Computed values

Calculations on orthorhombic Rb4Hf2(O2)F10 [Immm] with the Bethe-Salpeter equation for an X-ray absorption spectrum (on r2SCAN's bands) yield a BSE absorption cross-section at the first O K-edge peak of 6.03 Mb. With r2SCAN+rVV10, we obtain for the (100) surface of CsNaY3(O2)F9 [Amm2] (remark: may be polar) a surface energy σ of 0.61 J m-2. With r2SCAN+rVV10, we obtain for Dy6MgSc2HfS14 [Pm] a shear modulus of 47 GPa and a Young's modulus of elasticity of 119 GPa. With Meep, on r2SCAN, we obtain for rhombohedral Sc2SiS [R-3m] a WGP extinction ratio at 365 nm of 20.4 dB and a wire-grid transmittance T at λ = 365 nm of 65 %. Calculations on cubic Mg3HgSe4 [P-43m] with HSE yield a theoretical minimum direct band gap of 2.33 eV. With r²SCAN, we obtain for tetragonal YMnCo4 [I-4m2] a total magnetic moment per atom of 1.66 μ_B/atom. With r²SCAN, we obtain for the (001) surface of Ta2Os4ZnSn [P4/mmm] a work function φ of 3.98 eV. With r2SCAN+rVV10, we obtain for monoclinic CsPrGaPS2 [C2/m] (remark: 4f moments left out) a total magnetic moment per atom of 0.00 μ_B/atom. With r²SCAN, we obtain for kesterite Ag2ZnSnTe4(110) surface (remark: may be polar) a surface energy σ of 0.35 J m-2. Calculations on monoclinic Ni4VO4(PO4)F2 [P21] with r2SCAN+U yield an E_form of -1.99 eV per atom. With AMSET without the carriers' screening of phonons (r2SCAN's bands fitted to HSE06's, with spin-orbit coupling), we obtain for rhombohedral TlAgBi2Se4 [R-3m] (temperature: 600, bands: hse06, carriers: electrons, doping: 19) an AMSET-predicted Seebeck coefficient α at 600 K for 10¹⁹ cm⁻³ electron doping of -240 μV K⁻¹, a (S²σ)_max (n-type, T = 600 K, AMSET) of 5.6 μW/(cm K²), an AMSET-calculated best-axis power factor (PF) at 600 K, maximized over electron concentration of 16.2 μW/(cm K²), an n-type power factor anisotropy at 600 K (AMSET, best-axis peak over worst-axis value at the same doping) of 3.6 and a maximum figure of merit zT under electron doping at 600 K using an assumed lattice thermal conductivity of 0.28. Calculations on orthorhombic Al2CTe [Pna21] with r²SCAN yield an E_form of -0.29 eV per atom.